Within RPBE on r²SCAN geometries, sodium in place of an copper atom in amorphous Cu50Ta50 (mean over sites) (remark: the same calculation in r2SCAN missed its lab check; a learned potential made the glass; only 1 site gave a value; sites were chosen for an easy hop of the host's atom) is found to have an activation energy of the vacancy hop relative to Cu's own (barrier difference less binding) of -0.56 eV. iridium in place of an copper atom in amorphous Cu50Zr50 (mean over sites) was studied in RPBE on r²SCAN geometries (remark: the same calculation in r2SCAN missed its lab check; a learned potential made the glass; sites were chosen for an easy hop of the host's atom), where its activation energy of the vacancy hop relative to Cu's own (barrier difference less binding) equals 0.13 eV. ruthenium in place of an copper atom in amorphous Cu50Zr50 (mean over sites) was studied in RPBE on r²SCAN geometries (remark: the same calculation in r2SCAN missed its lab check; a learned potential made the glass; some hops end in hardly any well; only 1 site gave a value; sites were chosen for an easy hop of the host's atom), where its activation energy of the vacancy hop relative to Cu's own (barrier difference less binding) equals -0.04 eV. Mg on Cu's site in amorphous Cu50Ta50 (mean over sites) was studied in r2SCAN meta-GGA (remark: this method missed its lab check; a learned potential made the glass; only 1 site gave a value; sites were chosen for an easy hop of the host's atom), where its activation energy of the vacancy hop relative to Cu's own (barrier difference less binding) equals -0.32 eV. Within RPBE on r²SCAN geometries, Ag on Cu's site in amorphous Cu50Zr50 (mean over sites) (remark: the same calculation in r2SCAN missed its lab check; a learned potential made the glass; only 1 site gave a value; sites were chosen for an easy hop of the host's atom) is found to have an activation energy of the vacancy hop relative to Cu's own (barrier difference less binding) of -0.23 eV.